Calculated properties

- Au4Pd2Pr (space group I4/mmm): r2SCAN, from the Fermi surface mean plasma frequency 4.46 eV
- Bi3BaK2O9 (space group P-3m1): r2SCAN, from the Fermi surface mean plasma frequency 3.36 eV
- SnTi2N (space group P63/mmc): r2SCAN, from the Fermi surface mean plasma frequency 5.05 eV
- Zn3Nb3N (space group Fd-3m): r2SCAN, from the Fermi surface mean plasma frequency 2.16 eV